Calculated properties

compound, space group, functional, result
Rh3PdSn2, Pmc21, r²SCAN, ε_1 at 633 nm -3.9; dielectric loss factor ε″ at 633 nm wavelength 19
Hf₅MnRu₄, "P4/mmm, No. 123", r²SCAN, formation energy -0.7 eV/atom